According to MACE-MPA-0 (machine-learned potential), v_{Mn}^× (next to 2 Co, 8 Mn and 2 Pt) in Co1 Mn6 Pt1 (space group P4/mmm, tetragonal) (32-site supercell, all Δμ = 0 relative to the elemental phases) has a defect formation energy of 1.81 eV.
According to r2SCAN, Ge_{C}^× (next to 4 Ge) in ordered Sn0.5Ge2.5C (space group P1, triclinic) (32-site supercell, all Δμ = 0 relative to the elemental phases) has a defect formation energy of -1.39 eV.
According to r2SCAN, v_{B}^× in B1 Ca1 Ru1 (space group P4/nmm, tetragonal) (24-site supercell, all Δμ = 0 relative to the elemental phases) has a defect formation energy of 2.85 eV.
According to r2SCAN, F_{i}^× in Pb1 Se6 Sn5 (space group C2/m, monoclinic) (36-site supercell, all Δμ = 0 relative to the elemental phases) (remark: doubtful: the cells may differ in a second way, such as a distortion that only some of them made, so their differences needn't come from the stated change) has a defect formation energy of -2.63 eV.
At the PBEsol level, v_{S}^× in C2 S1 Sb1 Zr4 (space group P-6m2, hexagonal) (32-site supercell, all Δμ = 0 relative to the elemental phases) shows a defect formation energy of 4.39 eV.
At the N12 level, v_{Fe}^× in Co1 Fe1 Ni5 Pt1 (space group P4/mmm, tetragonal) (32-site supercell, all Δμ = 0 relative to the elemental phases) (remark: doubtful: it includes the strain energy of another functional's geometry) shows a defect formation energy of 2.03 eV.
At the r2SCAN level, Be_{Cu}^× in Be1 Cl4 Cu2 (space group I-42m, tetragonal) (35-site supercell, all Δμ = 0 relative to the elemental phases) shows a defect formation energy of 1.27 eV.
At the r2SCAN level, Te_{i}^× in Hg2 Te7 Zn5 (space group I-4m2, tetragonal) (28-site supercell, all Δμ = 0 relative to the elemental phases) shows a defect formation energy of 1.45 eV.
According to r2SCAN+rVV10, a neutral Ni-on-Fe antisite in FeRhNi2 (space group P4/mmm) (32-atom cell, from the pure elements) (remark: doubtful: it includes the strain energy of another functional's geometry) has a defect formation energy of 0.86 eV.
According to SevenNet-l3i5 (machine-learned potential), Li_{i}^× in F6 Li1 Ru1 (space group P312, trigonal) (24-site supercell, all Δμ = 0 relative to the elemental phases) has a defect formation energy of -4.73 eV.
At the r2SCAN+rVV10 level, a neutral Be vacancy (site 2 of 4) in Be4CdZn3Te8 (space group P3m1) (48-atom cell, from the pure elements) shows a defect formation energy of 2.18 eV.
According to PBEsol, v_{Pd}^× in La2 Mg1 Pd2 (space group P4/mbm, tetragonal) (30-site supercell, all Δμ = 0 relative to the elemental phases) has a defect formation energy of 1.73 eV.
According to HSE06, v_{Sc}^× (next to 12 Al, 1 Hf and 3 Sc) in Al8 Hf1 Sc3 (space group P3m1, trigonal) (36-site supercell, all Δμ = 0 relative to the elemental phases) (remark: doubtful: it includes the strain energy of another functional's geometry) has a defect formation energy of 2.85 eV.
At the PBEsol level, a neutral Bi interstitial in TaBi6O12 (space group R-3) (38-atom cell, from the pure elements) shows a defect formation energy of 1.40 eV.
At the optPBE-vdW level, Te_{Sc}^× in S1 Sc1 Te1 (space group Cmcm, orthorhombic) (36-site supercell, all Δμ = 0 relative to the elemental phases) (remark: doubtful: it includes the strain energy of another functional's geometry) shows a defect formation energy of 5.04 eV.
At the HSE06 level, v_{Nb}^× in Ba3 Nb2 O9 Y1 (space group P-3m1, trigonal) (30-site supercell, all Δμ = 0 relative to the elemental phases) (remark: doubtful: it includes the strain energy of another functional's geometry) shows a defect formation energy of 14.04 eV.
At the rMS-RPBEl level, Ga_{As}^× in As1 Ga4 N2 Sb1 (space group P-4m2, tetragonal) (32-site supercell, all Δμ = 0 relative to the elemental phases) (remark: doubtful: it includes the strain energy of another functional's geometry) shows a defect formation energy of 1.28 eV.
According to r2SCAN, v_{F}^× (site 1 of 4) in Cs2 F7 Pa1 (space group C2/c, monoclinic) (40-site supercell, all Δμ = 0 relative to the elemental phases) (remark: doubtful: it includes the strain energy of another functional's geometry) has a defect formation energy of 4.29 eV.
According to PBEsol, a neutral N vacancy (next to 2 Ga, 1 Mg and 1 Sn) in MgGaSnN3 (space group Cc) (36-atom cell, from the pure elements) has a defect formation energy of 2.67 eV.
According to PBEsol, O_{i}^× in Cs1 F6 Fe1 Ga1 (space group P312, trigonal) (27-site supercell, all Δμ = 0 relative to the elemental phases) has a defect formation energy of -1.62 eV.
According to AM05, Mo_{Li}^× (site 1 of 2) in Li1 Mo1 S2 (space group P-1, triclinic) (32-site supercell, all Δμ = 0 relative to the elemental phases) (remark: doubtful: it includes the strain energy of another functional's geometry) has a defect formation energy of 3.27 eV.
According to PBEsol, H_{i}^× in Ac1 Li2 Na1 P2 (space group P-3m1, trigonal) (54-site supercell, all Δμ = 0 relative to the elemental phases) has a defect formation energy of 0.75 eV.
At the r2SCAN level, v_{Sr}^× in H6 Pt1 Sr2 (space group Cmce, orthorhombic) (36-site supercell, all Δμ = 0 relative to the elemental phases) (remark: doubtful) shows a defect formation energy of 6.85 eV.
According to r2SCAN, a neutral Ca-on-Ba antisite (site 1 of 2) in Ba3CaF8 (space group I4/mmm) (24-atom cell, from the pure elements) has a defect formation energy of 0.33 eV.